Simulation summary

When La6InGa (P4/mmm) is calculated with r²SCAN, the Bader volume averaged over La sites is 29.3 Å3, the Bader volume averaged over In sites is 40.2 Å3 and the Bader volume averaged over Ga sites is 35.3 Å3.
When Ag4Y3La (P4/mmm) is calculated with r²SCAN, the calculated band gap Eg is 0.0 eV.
We ran r2SCAN+rVV10 on KLiLaTe4 (P4/nmm) and found that its lanthanum 5d density of states at the Fermi energy per eV per lanthanum atom is 0.028, its lanthanum 4f density of states at the Fermi energy per eV per lanthanum atom is 0.026, its tellurium 5s density of states at the Fermi energy per eV per tellurium atom is 0.010 and its tellurium 5p density of states at the Fermi energy per eV per tellurium atom is 0.46.
We ran HSE06 on Bi2ZnS4 (Fd-3m) and found that its calculated band gap Eg is 1.0 eV.
When the 121Sb Mössbauer spectrum of NaSb3F10 (P63) is calculated with r²SCAN, the antimony isomer shift referenced to InSb is -6.39 mm/s, the Sb quadrupole interaction eQV_zz is 15.84 mm/s, the principal EFG component Vzz at the Sb site is -36.1 ×10²¹ V/m² and the asymmetry parameter of the electric field gradient at Sb is 0.02.
We ran r²SCAN on Ca3RhIn (Fmmm) and found that its ⟨q_Bader⟩(Ca) is 1.25 e, its ⟨q_Bader⟩(Rh) is -2.11 e and its ⟨q_Bader⟩(In) is -1.63 e.
We ran r²SCAN on InAg (Pmmn) and found that its absorptive part of the interband relative permittivity at 0.5 eV is 74, its absorptive part of the interband relative permittivity at 0.75 eV is 87, its absorptive part of the interband relative permittivity at 1 eV is 78, its absorptive part of the interband relative permittivity at 1.25 eV is 51, its absorptive part of the interband relative permittivity at 1.5 eV is 31 and its absorptive part of the interband relative permittivity at 2 eV is 19.
When MoWS4 (Cmm2) is calculated with r2SCAN+rVV10, the conduction-band mass along the layers is 0.70 m_0, the me* (DOS) is 1.3 m_0, the effective conduction band density of states (300 K) is 3.7e+19 cm⁻³, the energy separation to the next conduction band is 0.06 eV, the effective mass of a hole (m*h) is 0.77 m_0 and the in-plane hole effective mass is 0.77 m_0.
When Ga3AgPd4Ca2 (P-4m2) is calculated with r²SCAN, the ΔEf is -0.7 eV atom⁻¹.
When Fr3H2Br (P-3m1) is calculated with HSE06, the calculated band gap Eg is 3.3 eV.
We ran r2SCAN + SOC on Ba4KSb3O12 (Im-3m) and found that its valence-band split-off energy is 0.018 eV, its hole-band spin splitting is 0.00 meV, its valence-band linear Rashba/Dresselhaus spin-splitting coefficient is 0.00 eV Å, its spin splitting of the conduction band is 0.00 meV and its spin-splitting parameter α of the conduction band is 0.00 eV Å.
When Li2PbO3 (C2/c) is calculated with r²SCAN, the B0 is 92 GPa.